First-principles data

* tetragonal LaAg2Al2 (P4/nmm, #129): vdW-DF DOS near E_F (about ±0.4 eV) 0.636 states/eV per atom
* Zr3Ta2Ge3 (P63/mcm), neutral Zr vacancy, 32-atom cell: r2SCAN DOS near E_F (about ±0.4 eV) 0.450 states/eV per atom
* monoclinic Ir3Cu (C2/m, #12), neutral vacant Cu site (Va_Cu), 36-atom simulation cell: r2SCAN+SOC DOS near E_F (about ±0.4 eV) 0.890 states/eV per atom
* hexagonal Sc6RhAs2 (P-62m, #189), (10-10) surface plane, thickness t = 19.0 Å: rev-vdW-DF2 WF 3.04 eV
* tetragonal ZrPt6Sn (P4/mmm, #123), Sb-on-Sn substitution (Sb_Sn), 1 of 4 replaced: PBEsol substitution energy E_sub 1.08 eV
* Sc4TiIn5 (P4/mmm): PET-OMat-S (machine-learned potential) elastic stiffness coefficient c44 56.38 GPa, polycrystalline Poisson's ratio ν (Hill average) 0.277, longitudinal sound velocity v_l (polycrystalline) 4.362 km s⁻¹, speed of sound (shear waves, polycrystal) 2.424 km s⁻¹, Debye temperature (elastic) 287.5 K
* tetragonal Mo6CoPt (P4/mmm, #123), neutral vacant Co site (Va_Co), 32-atom simulation cell: PBEsol DOS near E_F (about ±0.4 eV) 0.996 states/eV per atom, electron spin polarization in an energy window around E_F -5.51 %, net spin magnetization integrated over the cell 1.758 μB, largest local spin magnetic moment μ_spin 0.613 μB
* SrAg2GaSi (I4mm), (100) surface, 6.7 Å film: rev-vdW-DF2 (remark: doubtful: it includes the strain energy of another functional's geometry) γ_surf 1.05 J/m^2
* BaGaGeH (P3m1), (11-20) surface, 8.6 Å film: r2SCAN γ_surf 0.73 J/m^2
* monoclinic Sr2InReO6 (P21/c, #14): PBEsol lowest optical phonon frequency at Γ (imaginary shown as negative) 83.36 cm^-1
* coesite (SiO2) (C2/c): HSE06 a-axis lattice constant 7.194 Å, lattice parameter b 12.43 Å, unit cell dimension c 7.176 Å, lattice angle β of the conventional cell 119.9 °; vs expt.: a = 7.143, c = 12.36 Å (coesite, 296 K, monoclinic setting with gamma = 120 deg, X-ray diffraction, on the paper's own axes)
* SiSn (Imm2), neutral Si vacancy (site 4 of 5), 30-atom cell, Sn-rich: PBEsol (remark: doubtful) formation energy E_f 1.45 eV